When an extra oxygen atom in an interstitial position near the SiO₂/SiC(112̄0) boundary (4H polytype) (interface 2, site 7.4 Å inside 4H-SiC, bonding (1C, 2Si) at +2 and 4Si at -2) is calculated with HSE (remark: one site in one model; this method missed its lab check), the thermodynamic transition level ε(+1/0) relative to the 4H-SiC valence band maximum is 0.25 eV, the +1/0 ionization level below the CBM of 4H-SiC is 2.88 eV, the +1/0 trap level above the valence band edge of amorphous SiO₂ is 2.39 eV and the thermodynamic transition level (+1/0), energy below the conduction band minimum of amorphous SiO₂ is 5.08 eV.